DFT results

H–Si(100)(2×1) with one Si–H bond per dimer atom, band of the Si-H stretch of SiH bonded to three Si (3 modes per cell) at the reacting site before the step Si-H* + Hf(NEtMe)4 → Si-Hf(NEtMe)3* + HNEtMe, cell area 1.2 nm²; r²SCAN+rVV10; harmonic wavenumber (intensity-weighted mean) 2156 cm-1; anharmonic wavenumber (Morse estimate) 2075 cm-1; harmonic wavenumber with D in place of H 1550 cm-1
HfO2(001) (monoclinic, hydroxylated, 7.6 bridging OH/nm²), band of the antisymmetric deformation of CH3 bonded to Si (6 modes per cell) at the reacting site after the step O-H* + SiMe3(NMe2) → O-SiMe3* + HNMe2, cell area 1.1 nm²; DFT-PBEsol (remark: such values missed their lab check in r2SCAN+rVV10; the product may have lower forms); harmonic wavenumber (intensity-weighted mean) 1391 cm-1
α-quartz O2Si in P3221, #154, C replacing O, charge -2, C1 symmetry, local vibrational mode: the only one, in a phonon gap; HSE06 at r²SCAN's lattice (remark: its lab check passed, but had no case like this); harmonic wavenumber 1024 cm-1
beta-Si3N4 in P63/m, interstitial O next to interstitial O, charge 0, C1 symmetry, local vibrational mode: the highest of 2 found about its light atoms, mainly a stretch of N-N; HSE06 at r²SCAN's lattice (remark: further local modes may be missing); harmonic wavenumber 1695 cm-1
4H-CSi, defect pair of vanadium replacing Si and a H interstitial, 4H polytype, charge +2, C3v symmetry, local vibrational mode: the only one found about its light atoms, mainly a stretch of C-H; HSE06 at r²SCAN's lattice (remark: further local modes may be missing); harmonic wavenumber 3160 cm-1
bare ruthenium (0001) substrate, band of the symmetric Ru-F stretch of F bonded to three Ru (one mode per cell) at the reacting site after the step MoF6 → MoF5* + F*, cell area 1.0 nm²; rev-vdW-DF2 (remark: such values missed their lab check in r2SCAN+rVV10; the product may have lower forms); harmonic wavenumber 376 cm-1